Computed values

compound; symmetry; functional; density of states at the Fermi level [per eV per atom]
La2ZrIr4Ga3; P-4m2; r2SCAN meta-GGA; 0.52
V3Ni2Rh3; Pmmm; r2SCAN meta-GGA; 0.75